DFT results

Task: estimate the r²SCAN result for the recoil ejection of CH3 from the surface of Si(111), with one CH3 on each top Si atom (kick along the outward normal to the group CH3 as a whole, which has 1 C-Si bond to the surface and whose C lies 0.40 Å below the highest atom, 1.15 nm² cell at 0 K) (remark: Bader's method divides the host's own bonds unreliably).
Answer: mean Bader charge of the Si bonded to it (before the kick) 0.59 e